{"compound": "SrCa8Pd6", "space_group": "R-3", "method": "PBEsol", "remark": "without LO-TO splitting", "top zone-centre optical mode [cm⁻¹]": 222}